| Crystal | Case | Method | Remark | Result |
|---|---|---|---|---|
| OH-terminated amorphous SiO2 (4.1 OH nm⁻²) | etch step (*O)3Si(OH) + H2O(g) + NH3(g) → (*O)2Si(OH)2 + *OH + NH3(g) (H2O breaking the Si-O back bond, with NH3 as the proton's relay), reacting Si initially has O nearest neighbors at 1.59, 1.62, 1.64 and 1.65 Å and loses its bond to the one at 1.62 Å, 1.45 nm² cell | HSE06-D3(BJ)//r²SCAN+rVV10 | one patch of a glass that a learned potential made; one site of one small amorphous model; the surface is metastable, as it has a lower form | computed electronic gap of the starting thin slab model, counting surface states 7.32 eV; slab valence band maximum (VBM) including surface states, relative to vacuum, before reaction -9.09 eV; vacuum-aligned LUMO level of the starting slab -1.78 eV; computed E_LUMO − E_HOMO of the reacted thin slab (surface states counted, any gas product removed) 7.48 eV; position of the slab's highest occupied electronic level after the step and loss of any gaseous product (vacuum level set to zero) -9.19 eV; E_LUMO − E_vac of the slab (after the step, any gaseous product desorbed) -1.71 eV |
| chlorinated monoclinic HfO2(-111), with 2.3 terminal Cl and 6.9 bridging Cl per nm² | - | r²SCAN ΔSCF on r²SCAN+rVV10 geometries | its lab check passed, but had no case like this; its calibration, in a metal, may not carry over | Hf 4f7/2 binding energy (interior line, about 6 Å deep, referenced to the vacuum level, calibrated to one measured line) 23.14 eV |
| amorphous oxide of In and Ga in the atomic ratio 3:1 | In atom (neighbours O at 2.17, 2.20, 2.23, 2.27, 2.30 and 2.39 Å; H at 1.97 Å; nearest metal In at 3.28 Å; 1.97 Å from the defect) at an O vacancy holding two H (charge 0; as two H on metals; the missing O was bonded to 3 In; nearest metals In at 1.9 Å, In at 2.1 Å, In at 2.1 Å, In at 3.7 Å and In at 3.7 Å) | LAK ΔSCF on r²SCAN geometries | not checked against measurements; a learned potential made the glass | indium 3d core-level binding energy minus its mean value in the film without defects 0.20 eV |
| aluminum nitride | complex formed by a Be dopant on an Al site and an Al-site vacancy, total spin moment of 1 μB in the +1 charge state and 0 μB in the 0 charge state, with a metastable structure in the 0 charge state | DD-r²SCAN | the same atoms are lower as another defect; from an extrapolated curve; such barriers missed their lab check, and real ones can be far lower | hole capture barrier E_b (classical, CCD, initial charge state q = 0) 0.81 eV |
| gaseous Ga(C5Me5)Me2 | name: dimethyl(pentamethylcyclopentadienyl)gallium | ωB97X-D3(BJ) | - | shortest central atom–ligand distance d(Ga–C) 1.966 angstrom; max. central atom-ligand distance d(Ga-C) 3.033 angstrom; C–Ga–C angle 123 °; smallest C-Ga-C5Me5 angle 97 degrees; largest C-Ga-C5Me5 angle 140 degrees |
| molybdenum thermal ALD on Mo(110), precursor MoCl4, second reactant O2, third reactant CH3OH | doses: 10 Pa for 2 s then 100 Pa for 10 s then 100 Pa for 10 s, with 5 s purges | a mean-field microkinetic model on RPBE//rev-vdW-DF2 (worse than guessing on published processes) | this model missed its lab check; saturation is unsure, as dense layers rebuild the surface; no growth of Mo; that may be false, as this functional puts deposition too far uphill | net Mo loading per cycle at T = 400 °C -0.10 atoms/nm² |
| parallel bilayer of GaSe-type AlS on H-MoTe2 sliding from AbA BccB to AbA CaaC stacking | stacking listed bottom to top, anions in uppercase, layers strained to a common in-plane lattice constant | rev-vdW-DF2 | not checked against measurements | lattice constant 3.545 angstrom; change in the electrostatic potential jump, upper minus lower vacuum -10.1 mV; switchable out-of-plane polarization P_2D (half the absolute change in dipole per area) 0.045 pC/m |
| gas-phase silyl group transfer between Ti(CH3)Cl3 and SiH4 producing Ti(SiH3)Cl3 and CH4 | - | PW6B95-D3(BJ)//ωB97X-D3(BJ) | not checked against measurements | Δ‡H at 298 K (singlet PES, referenced to separated reactants) 112.8 kJ/mol |
| Pd cluster of 5 atoms on the Si(111) surface, each top Si site bearing a single CH3 | most stable structure located, not reacted with the substrate | DFT (PBEsol) | the same calculation in r2SCAN+rVV10 missed its lab check; may include a change of the surface itself; a much lower form may have been missed; rests on an intact structure that is metastable against reacting with the surface | fragmentation energy, N → 3 + 2 atoms, both fragments adsorbed 2.06 eV |
| W(110) (clean surface) | reaction aniline → C6H6N* + H* (by C-H scission), 1.13 nm² supercell, gas pressure 10 Pa | transition-state theory on r²SCAN+rVV10 | this method missed its lab check on sticking probabilities; assumes that the H is carried off; with estimated vibrations | lg(r_net / s⁻¹) per site, competing pathways excluded, T = 150 °C 3.9; lg(r_net / s⁻¹) per site, competing pathways excluded, T = 250 °C 4.4; lg(r_net / s⁻¹) per site, competing pathways excluded, T = 350 °C 4.3; lg(r_net / s⁻¹) per site, competing pathways excluded, T = 450 °C 4.3 |
| Si vacancy with added 3 H near the interface of HfO2/SiO2 on Si0.75Ge0.25(001) strained to Si | 3.1 Å into the Si0.75Ge0.25 from interface 1, its upper (001) face against SiO2 | DFT (r2SCAN) | one site in one model; the defect moves or rebonds away from this site; an unsure charge correction; not checked against measurements | binding energy (positive if bound) relative to 3 separate atoms of interstitial H 6.6 Å into the Si0.75Ge0.25 (Fermi level at the VBM of Si0.75Ge0.25) 3.01 eV; binding energy (positive if bound) relative to 3 separate atoms of interstitial H 6.6 Å into the Si0.75Ge0.25 (Fermi level at mid-gap of Si0.75Ge0.25) 2.72 eV; binding energy (positive if bound) relative to 3 separate atoms of interstitial H 6.6 Å into the Si0.75Ge0.25 (Fermi level at the CBM of Si0.75Ge0.25) 0.87 eV |
| B(OH)2-OSi(OH)3 + H3PO4 reaction in water (B–O cleavage, borosilicate glass cluster model) | 1 M etchant, 3 more waters treated explicitly, associative channel | r²SCAN-D4/SMD//B3LYP-D4 | this method missed its lab check | ΔG(separated reactants → reactant complex) at 25 °C 7.8 kJ/mol; free energy of the B–O bond-forming transition state TS1 relative to the isolated reactants at 25 °C 28.2 kJ/mol; Gibbs free energy of the intermediate (adduct) relative to the separated reactants at 25 °C 18.1 kJ/mol; G(TS2) − G(separated reactants) for B–O bond breaking with H transfer at 25 °C 40.7 kJ/mol; ΔG of the product complex vs. separated reactants (25 °C) 17.4 kJ/mol |
| reaction SnH3(OH)(g) + e⁻ → SnH3(g) + OH⁺(g) + 2e⁻ | - | r²SCAN-D4//ωB97X-D3(BJ) | not checked against measurements | thermodynamic threshold (T = 0 K) 16.69 eV |
| amorphous multicomponent oxide with In, Ga and Zn cations in a mole ratio of 3:1:1 | O atom (bonded to 3 In; to 3 In and 1 Ga without the defect; 3.03 Å from the defect) at an O vacancy (charge +2; the missing O was bonded to 3 In; nearest metals In at 2.6 Å, In at 2.6 Å, In at 2.7 Å, In at 3.1 Å and In at 3.5 Å) | HSE06 on r²SCAN geometries | such values missed their lab check; a learned potential made the glass | ¹⁷O C_Q 4.41 MHz |
| Hf0.5Zr0.5O2-on-SiO2 dielectric stack on the (001) surface of silicon | O atom (bonded to 3 Zr at 2.12 to 2.35 Å and 1 Hf at 2.19 Å; 4.0 Å into the amorphous Hf0.5Zr0.5O2 from the SiO2/Hf0.5Zr0.5O2 interface nearest the channel's upper face) in a stack | PBEsol ΔSCF on HSE06 geometries | atoms' shifts narrowly missed their lab check; one small model of the interface; a final state kept from drawing electrons into an empty level; includes this model's interface dipole | O 1s core-level shift (CLS) from the average BE inside the amorphous SiO2 covering the channel's upper face -1.49 eV; initial-state component of the O 1s binding-energy shift, referenced to the average peak position inside the a-SiO2 on the channel's top surface -0.07 eV; O 1s CLS, final-state part (ref. mean line inside a-SiO2 on top channel face) -1.42 eV |
| dissociation of adsorbed CH2CHCCH2 into adsorbed CH2CCHCH and H on Ir(111) | - | rev-vdW-DF2 | - | C–H distance in the transition state, breaking bond 1.50 angstrom; magnitude of the TS imaginary frequency with the slab atoms held fixed 755 1/cm; net Bader charge of the adsorbate at the transition state -0.36 e; change in forward activation energy on including zero-point energy -0.14 eV |